Formula; System; Theory; Remark; Elastic constant C11 [GPa]; Elastic constant C12 [GPa]; Elastic constant C13 [GPa]; Elastic constant C33 [GPa]; Elastic constant C44 [GPa]
wurtzite AlN co-doped with Mg (16.7% of cation sites) and Ta (8.33% of cation sites); stress-free, one quasi-random Al36Mg8Ta4N48 cell, single domain; LDA; not checked against measurements; 331; 138; 118; 270; 99